With PBEsol on HSE06 geometries, we obtain for an interstitial Pt atom (Pt_i) in Si-I (charge +1, spin 1/2, about C2h symmetry, nucleus: Si with 4 Si at 2.35 to 2.37 Å, 3.75 Å from the atom with the most spin, mean of 4 alike) (remark: probably depends on the cell's size) a spin density integrated over the atom's Voronoi cell of 0.010 electrons. With DD-PBE0 on HSE06 geometries, we obtain for Cr substituting for Ga (Cr_Ga) in monoclinic ZnGaInO4 (P2/m) (Ga and Zn ordered in rows, charge 0, spin 3/2, about Cs symmetry, nucleus: Zn with 4 O at 1.98 to 2.01 Å, 3.35 Å from the atom with the most spin, mean of 2 alike) a zinc-67 nuclear quadrupole coupling constant (NQCC) of -5.91 MHz and a spin density integrated over the atom's Voronoi cell of 0.003 electrons. With r²SCAN+rVV10, we obtain for one CO molecule in amorphous SiOCN with 11 at.% H (Si40O40N18C10H14 model) (deepest energy well in a single cell, centered 3.05 Å from the closest atom of the undisturbed matrix, with a closest contact of 2.34 Å between C and H) (remark: not checked against measurements; the glass is a bond-switching model; for the intact gas, which may also react with the glass) a dissolution energy (referenced to the free gas, negative if favorable) of -0.37 eV and a zero-point energy correction to the solution energy of 0.03 eV. With ωB97M-V/SMD//B3LYP-D4, we obtain for the intermediate in the aqueous cleavage of the B-O bond of [B(OH)3-OSiH3]⁻ (a cluster model of borosilicate glass) by acid hydrolysis with H3O⁺ (3 further explicit waters, etchant at 1 mol/L, dissociative path; at this point: with the bond broken and nothing in its place) an intrinsic atomic orbital (IAO) charge on the B center of 0.96 e and an intrinsic atomic orbital (IAO) charge of the departing oxygen of -0.90 e. Calculations on OH adsorbed on bare rutile-phase TiO2(110) (intact molecule, surface coverage 0.87 nm^-2) with HSE06-D3//r²SCAN+rVV10 (remark: not checked against measurements; the program warned about an electronic state; a self-trapped state could be lower; the gap nearly closes, so it's sensitive to the cell and method; depends on the slab's thickness; a bond of the surface opens) yield an E_ads (negative for stable adsorption) of -0.54 eV. With rev-vdW-DF2//r²SCAN+rVV10, we obtain for tetrakis(dimethylamido)hafnium adsorbed on a full inhibitor layer of tris(dimethylamino)(methyl)silane (bound by SiMe(NMe2)3 + H* → SiC5H15N2* + C2H7N; 1.4 per nm²), less one molecule per cell, on amorphous SiO2 with 4.1 OH per nm² (1.45 nm² cell) (remark: not checked against measurements; one patch of a glass that a learned potential made; the slab has a lower form) a non-dissociative adsorption energy (negative if bound) of -1.13 eV. Calculations on interstitial O2 in amorphous In-Ga-O (In:Ga = 1:5) (charge -1, as a superoxide ion, with O bonded to no metal, and O bonded to Ga at 2.06 Å, In at 2.29 Å) with r2SCAN (remark: a learned potential made the glass) yield a bond length d(O-O) of 1.324 Å, a highest local vibrational mode frequency of the defect (harmonic, frozen host) of 1160 1/cm and a ⟨q_Bader⟩ of those O atoms of -0.39 e. Calculations on the gas-phase dissociation CHBrI → CBrI + H with ωB97M-V//ωB97X-D3(BJ) (remark: not checked against measurements) yield a bond dissociation energy D_0 of 3.83 eV. With r²SCAN ΔSCF, we obtain for an interstitial H atom (H_i) in rutile GeO2 (charge +1, atom: O with 1 H at 0.99 Å and 3 Ge at 2.01 to 2.06 Å, 1.0 Å from the defect) (remark: such values missed their lab check) an O 1s core-level binding energy shift from the defect-free crystal of 2.27 eV, an initial-state contribution to the O 1s core-level shift relative to the perfect crystal of 2.05 eV and a core-hole screening component of the oxygen 1s XPS chemical shift vs. the defect-free crystal of 0.22 eV. Calculations on SiH3 adsorbed on OH-terminated amorphous HfO2 (6.7 OH nm⁻²) (intact molecule, surface coverage 0.84 nm^-2) with r²SCAN+rVV10 (remark: one small patch, and a learned potential made the glass) yield a d_min(Si_ads-O_surf) of 1.65 Å and a largest Δd(Si-H) on adsorption of 0.007 Å. With r2SCAN, we obtain for an O atom (bonded to 1 In and 2 Ga; 1.79 Å from the defect) at interstitial H (charge +1; as a hydroxyl; nearest metals In at 2.6 Å, In at 2.7 Å, In at 2.8 Å, Ga at 2.8 Å and In at 3.0 Å) in amorphous indium gallium zinc oxide with an atomic ratio of In:Ga:Zn = 3:1:1 (remark: such values missed their lab check; a learned potential made the glass) a ¹⁷O C_Q of 3.26 MHz and an EFG asymmetry parameter η of 0.74. With optB86b-vdW, we obtain for a 5-layer stack of WS2 in AbA CaC BcB CbC BcB stacking (sites lettered from the bottom, anions in capitals) (remark: not checked against measurements) a valence band edge referenced to the upper vacuum level of -5.301 eV and an EC − E_vac,top of -4.223 eV. With DD-PBE0 on r²SCAN+rVV10 geometries, we obtain for perovskite SrTiO3 with 1 Hf for Ti in 4 formula units ((001) film at -2% biaxial strain, space group P4) (remark: not checked against measurements; for one orientation of the dopants) a calculated electronic band gap of 3.76 eV. Calculations on the reaction [CH3S]* + MoO2Cl2 → Cl* + [CH3S]MoO2Cl at a full inhibitor layer of methanethiol (bound by MeSH → CH3S* + ½ H2; 7.8 per nm²) on bare Mo(110) (1.54 nm² cell) with rev-vdW-DF2//r²SCAN+rVV10 (remark: not checked against measurements; an unconfirmed saddle) yield a saddle-point energy relative to the isolated reactants of 0.86 eV. With ωB97X-D3(BJ), we obtain for gaseous CdCl2⁻ (doublet, anion of: cadmium dichloride) a Hirshfeld charge on Cd of 0.10 e, a net charge on each Cl atom from Hirshfeld population analysis of -0.55 e, a Hirshfeld spin population ρ_spin(Cd) of 0.79 and a Hirshfeld spin population per Cl atom of 0.11. Calculations on antisite B on the N sublattice (B_N) in c-BN (ground-state configuration in each charge state) with HSE06 (remark: the spin is unsure; not checked against measurements) yield a (0/-1) thermodynamic transition level above the valence band edge of 2.55 eV, a d(ET − EV)/dp, 0/-1 level of 2 meV/GPa and a d(EC − ET)/dp, 0/-1 level of 2 meV/GPa.